| Formula | Symmetry | Case | Method | Net spin moment of the cell [μB] | Largest spin moment on one atom [μB] |
|---|---|---|---|---|---|
| orthorhombic NaH2AlCO5 | Imma | N substituting for O (N_O) (site 2 of 3), 1 in 20 | PBEsol | 1 | 0.320 |